Computed values

Formula, Space group, Method, Remark, Formation energy [eV per atom], experiment
ordered CdSe0.5Te0.5, P4/mmm, MS2, -, -0.35, -
CsMgSb, P4/nmm, PET-OMAD-S (machine-learned potential), -, -0.62, -
Mg3AsCl3, Pm-3m, PET-OMAD-S (machine-learned potential), -, -1.40, -
WRh3, P6_3/mmc, RPA@r²SCAN, -, -0.29, -
LaZn2Sb, P4/mmm, MACE-MPA-0 (machine-learned potential), -, -0.46, -
CdGaSn2, P4/mmm, optPBE-vdW, -, 0.06, -
HfPb2GeO8, Cmm2, vdW-DF-cx, doubtful: it includes the strain energy of another functional's geometry, -1.82, -
Ta2Nb3V, R-3m, WC, doubtful: it includes the strain energy of another functional's geometry, 0.09, -
rhombohedral Bi2Te3, R-3m, DFT (LDA), doubtful: it includes the strain energy of another functional's geometry, -0.20, "formation enthalpy -18.7 kcal/mol (rhombohedral, 298 K)"
PbMgSnSe3, Imm2, DFT (LDA), -, -0.70, -
AgGaSe2, P-4m2, PET-MAD-S 1.6 (machine-learned potential), -, -0.52, "AgGaSe2 (I-42d): formation enthalpy -239.4 kJ/mol (298 K, EMF)"
TlPbTeI, R3m, vdW-DF-cx, -, -0.56, -